Within DFT (r2SCAN), Sb-substituted InAs (F-43m, 1.56% Sb occupancy on the As site, 2.8×10²⁰ cm⁻³) (ordered neutral dopants, undoped-host lattice (r2SCAN+rVV10), site sym. -43m) (remark: not checked against measurements) is found to have a mean nearest-neighbour distance of antimony of 2.767 Å, an off-site displacement of the antimony atom of 0.00 Å and a mean NN distance d$_{NN}$ of the replaced atom (undoped host) of 2.634 Å.